W5Mo4 (I4/mmm), -2% biaxial strain in the (100) plane / PBEsol (remark: without LO-TO splitting) / top zone-centre optical mode: 263 cm^-1
hexagonal GaAl$_5$ (P$\bar{6}$m2) / OFR2 (remark: doubtful: it includes the strain energy of another functional's geometry) / formation energy: 0.05 eV atom⁻¹
Ag2HgGeS2Te2 (Fmm2) / PET-OMat-S (machine-learned potential) / formation energy: -0.15 eV atom⁻¹
cubic Si$_4$GeC$_3$ (P$\bar{4}$3m), (001) in-plane biaxial strain of +0.8% / optB88-vdW / volume per atom: 13.1 Å³/atom
orthorhombic LiSb$_3$O$_4$Br$_2$ (Amm2) / DD-RSH-CAM / calculated electronic band gap: 2.93 eV
tetragonal Ti$_5$Ir (P4/mmm) / r²SCAN (remark: without LO-TO splitting) / top zone-centre optical mode: 316 cm^-1
orthorhombic SiGe (I2$_1$2$_1$2$_1$) / PBEsol / calculated minimum direct band gap: 0.598 eV
monoclinic Au$_2$CaSnSe$_2$Te$_2$ (C2) / PBEsol (remark: doubtful) / one-third of the trace of the high-frequency dielectric tensor: 11.52 / mean long-wavelength refractive index: 3.394